amorphous Ga2O3, Ga atom (bonded to 5 O at 1.88 to 2.06 Å), defect-free, quenched sample 4 by HSE06 on r2SCAN geometries (remark: such values missed their lab check; a learned potential made the glass) => nuclear quadrupole coupling constant C_Q of ⁷¹Ga 17.5 MHz